## monoclinic Sr2Te6Y3 (C2/m)
r2SCAN+rVV10, from the optical spectrum results
Drude plasma energy ħω_p: 2.54 eV

## rhombohedral C2Zr3 (R-3m)
r2SCAN+rVV10, from the optical spectrum results
Drude plasma energy ħω_p: 2.51 eV

## orthorhombic GaTb (Cmcm)
r2SCAN, from the optical spectrum results
Drude plasma energy ħω_p: 3.12 eV

## mitrofanovite Pt3Te4
r2SCAN+D4, from the optical spectrum results
Drude plasma energy ħω_p: 4.41 eV

## orthorhombic Nb5RhTa6 (Immm), wavelength: 633, thickness: 10
PBEsol, from the optical spectrum results
Drude plasma energy ħω_p: 6.08 eV

## orthorhombic B4C4Nb7 (Immm)
r2SCAN, from the optical spectrum results
Drude plasma energy ħω_p: 3.79 eV

## Fe6RhGe (P4/mmm)
r2SCAN, from the optical spectrum results
Drude plasma energy ħω_p: 5.04 eV

## Cu3Cr3Te8 (R-3m)
r2SCAN, from the optical spectrum results
Drude plasma energy ħω_p: 2.36 eV